Computed values

Calculations on Pb2Sn4Se3Te3 (space group P2/m) ((001)-plane biaxial strain: -3.6%, cell clamped out of plane) with DFT-PBEsol yield a strain-induced change in total energy of 28.54 meV atom⁻¹ and a ⟨σ∥⟩ (tension positive) of -4.629 GPa.
With DFT-PBE, we obtain for Ni9Ga3C (space group P4/mmm) (-1.5% biaxial strain in the (001) plane) a strain-induced change in total energy of 3.739 meV atom⁻¹ and a ⟨σ∥⟩ (tension positive) of -3.519 GPa.
Calculations on BaPbO3 (barium metaplumbate) (space group Imma) (uniaxially strained by -1% along [100]) with PET-OMat-S+D3(BJ) (machine-learned potential) yield a strain-induced change in total energy of 0.761 meV atom⁻¹ and a uniaxial tensile stress (negative in compression) of -1.509 GPa.
Calculations on sodium cadmium tin selenide (Na2CdSnSe4) (space group C2/m) (under biaxial strain of -0.75% in the (010) plane) with DFT-PBEsol yield a strain-induced change in total energy of 0.764 meV atom⁻¹ and a ⟨σ∥⟩ (tension positive) of -0.604 GPa.
Calculations on α-LiGaO2 (space group R-3m) (-1% uniaxial strain along [0001]) with PET-OMat-S (machine-learned potential) yield a strain-induced change in total energy of 0.633 meV atom⁻¹ and a uniaxial tensile stress (negative in compression) of -2.175 GPa.
With SevenNet-0 (machine-learned potential), we obtain for MgZnSiO4 (space group Imma) (-1.2% uniaxial strain along [001]) a strain-induced change in total energy of 0.863 meV atom⁻¹ and a uniaxial tensile stress (negative in compression) of -2.364 GPa.
Calculations on HgTe (space group F-43m) (+1.5% shear strain between [110] and [001]) with DFT-PBEsol yield a strain-induced change in total energy of 0.463 meV atom⁻¹ and a shear stress σs of 0.292 GPa.
Calculations on intermetallic LiPt4Au2Cd (space group Pmmm) (under biaxial strain of -1.2% in the (001) plane) with PET-MAD-S 1.6 (machine-learned potential) yield a strain-induced change in total energy of 2.051 meV atom⁻¹ and a ⟨σ∥⟩ (tension positive) of -1.726 GPa.